- InMg2AgSe4 (Cm), Ni_Mg, Wyckoff 2a (0.23, 0, 0.58), at the chemical potential limit that most favors the defect: r2SCAN+rVV10 with HSE06 band edges (remark: further charges may be stable) formation energy for E_F in the middle of the band gap 0.61 eV